Computed values

Hf2CuGe2 [C2/m] | r2SCAN | hafnium 5d occupation number per atom 3.2 | centroid of the occupied Hf 5d PDOS (EF = 0) -2.46 eV | copper 3d occupation number per atom 9.6 | centroid of the occupied Cu 3d PDOS (EF = 0) -4.01 eV | germanium 4s occupation number per atom 1.3 | centroid of the occupied Ge 4s PDOS (EF = 0) -9.65 eV
rhombohedral Li8NpTe6 (lithium neptunium telluride) [#148] | HSE06 | calculated minimum direct energy gap 1.74 eV
rhombohedral Ge1 Nb2 O6 [#146] | r2SCAN + SOC | spin-orbit-induced spin splitting in the valence band 0.00 meV | conduction-band spin splitting 20 meV
Sr3Rh2Ga4 [C2/m] | r2SCAN | calculated energy gap 0.00 eV